{"formula": "Mo2Co3Ni3", "sg": "Pmmm", "xc": "r2SCAN meta-GGA", "remark": "doubtful: it includes the strain energy of another functional's geometry", "formation energy from the elements [eV atom⁻¹]": 0.15}
{"formula": "TlIn2P3", "sg": "I-4m2", "xc": "DFT-LDA", "cell volume per atom [Å³/atom]": 25.1}
{"formula": "Pt2NiAg2Cu7", "sg": "Pmmm", "xc": "EAM (force field)", "softest optical mode frequency at q = 0 (negative if unstable) [cm⁻¹]": 56.51}
{"formula": "TaBi2SbO10", "sg": "P4mm", "case": "at 4.5 GPa", "xc": "DFT (PBEsol)", "DOS within ~0.4 eV of EF [states/eV per atom]": 0.187}
{"formula": "CrNbS4", "case": "sheet", "xc": "DFT (PBE)", "total magnetic moment per atom [Bohr magnetons per atom]": 0.17}
{"formula": "HfV2Si3", "sg": "Cmmm", "xc": "PET-OMAD-S (machine-learned potential)", "remark": "without LO-TO splitting", "top zone-centre optical mode [cm⁻¹]": 403}
{"formula": "TaFePtNi", "sg": "P4mm", "xc": "PET-OMat-S (machine-learned potential)", "remark": "without LO-TO splitting", "top zone-centre optical mode [cm⁻¹]": 234}
{"formula": "WMoMnB2", "sg": "Cmmm", "case": "(001) plane strained biaxially by -2.25%", "xc": "DFT (PBEsol)", "cell volume per atom [Å³/atom]": 10.1}
{"formula": "InGaS3", "sg": "Cm", "case": "-0.75% biaxial strain in the (010) plane", "xc": "DFT-LDA", "CBM effective mass [m_e]": 0.17}
{"formula": "ScGa3C3", "sg": "P63/mmc", "xc": "PET-OMat-S (machine-learned potential)", "cell volume per atom [Å³/atom]": 12.3}
{"formula": "CdI2-type PtSe2", "case": "(0001) plane strained biaxially by -1.5%", "xc": "r2SCAN meta-GGA", "DOS within ~0.2 eV of EF [states/eV per atom]": 0.191}
{"formula": "InTe", "sg": "P-6m2", "xc": "PBE+D3(BJ)", "elastic constant C33 [GPa]": 32.79, "elastic constant C44 [GPa]": 11.11}
{"formula": "CuZnSi2O6", "sg": "R3", "xc": "SevenNet-l3i5 (machine-learned potential)", "softest optical mode frequency at q = 0 (negative if unstable) [cm⁻¹]": 130.0}
{"formula": "Pb2InTaO6", "sg": "Pmm2", "xc": "rev-vdW-DF2", "cell volume per atom [Å³/atom]": 14.5}
{"formula": "8H-ZnS", "sg": "P63mc", "case": "at 2 GPa", "xc": "DFT-LDA", "computed minimum direct band gap [eV]": 2.520, "measured": "ZnS (8H, P63mc) at ambient pressure: band gap 3.83 eV"}
{"formula": "Ti3MoAl8", "sg": "Imm2", "case": "-1% uniaxial strain along [100]", "xc": "DFT (PBEsol)", "DOS within ~0.4 eV of EF [states/eV per atom]": 0.559, "strain energy per atom [meV per atom]": 0.551, "σ (uniaxial, tension positive) [GPa]": -1.089}
{"formula": "VMnZn6", "sg": "P4/mmm", "case": "(001) plane strained biaxially by -0.8%", "xc": "DFT-LDA", "DOS within ~0.2 eV of EF [states/eV per atom]": 0.414, "degree of spin polarisation around EF [%]": 6.55, "maximum spin magnetic moment on a single atom [μB]": 1.990, "strain energy per atom [meV per atom]": 1.115, "average in-plane stress (σxx + σyy)/2 (tensile > 0) [GPa]": -1.528}
{"formula": "W2MoS6", "case": "sheet", "xc": "GFN1-xTB (tight binding)", "remark": "doubtful", "hole effective mass mh* harmonically averaged over directions [m_e]": 1.157}
{"formula": "Na6MnO4", "sg": "P63mc", "xc": "PET-OMat-S (machine-learned potential)", "bulk modulus K [GPa]": 49}
{"formula": "Hf4ZrS2Se8", "sg": "P-3m1", "case": "at 4.5 GPa", "xc": "PET-OMAD-S+D3(BJ) (machine-learned potential)", "cell volume per atom [Å³/atom]": 20.4}
{"formula": "Bi2S3", "case": "sheet, with the lattice vectors of Bi2Se3", "xc": "LAK", "electron affinity (EA) [eV]": 5.55}
{"formula": "W3Mo2", "sg": "C2/m", "case": "+2% biaxial strain in the (010) plane", "xc": "DFT (PBE)", "cell volume per atom [Å³/atom]": 16.4}
{"formula": "GeSi9", "sg": "I-4", "xc": "DFT (PBEsol)", "remark": "doubtful", "static relative permittivity": 13.7}
{"formula": "ordered Li3P0.5As0.5", "sg": "P-6m2", "case": "(10-10) plane strained biaxially by +3%", "xc": "optB86b-vdW", "CBM effective mass [m_e]": 0.30}